Computed values

Compound & Symmetry & Theory & Density of states within about 0.2 eV of the Fermi level [states/eV per atom] \\
\hline
Sn2Cu3Ni3 & No. 25 & DFT (LDA) & 0.506 \\